LaGa3(001) surface in C2/m, No. 12, 13.9 Å film by r²SCAN+SOC -> density of states within about 0.2 eV of the Fermi level 0.320 states/eV per atom
Mn2GaGe(100) surface in I4mm, No. 107, 8.1 Å film by PBEsol (remark: doubtful) -> density of states within about 0.2 eV of the Fermi level 0.611 states/eV per atom, spin polarisation near the Fermi level 26.44 %, largest spin moment on one atom 2.989 μB